We ran GGA-PBEsol on TiTaZrAl5 (P4/mmm) and found that its calculated band gap is 0.00 eV.

When AuAl (P213) is calculated with HSE06, the volume is 16.6 Å³/atom.

We ran LDA on BaMnSnSb (Cmcm) (remark: doubtful: the result may owe much to the strain of another method's geometry) and found that its density of states within about 0.2 eV of the Fermi level is 0.833 states/eV per atom, its spin polarisation near the Fermi level is -37.06 % and its largest spin moment on one atom is 3.467 μB.

We ran PBEsol+DMFT on TiNbAu (P-3m1) and found that its calculated band gap is 0.00 eV.